orthorhombic ordered Mg0.2Zn0.8S [Cmc21], neutral sulfur-site vacancy (VS)
functional: DFT (r2SCAN)
change of the net moment by a vacancy: 0.00 μB

tetragonal VGdO4 [I41/a], neutral vanadium-site vacancy (v_V)
functional: r²SCAN+U
change of the net moment by a vacancy: 1 μB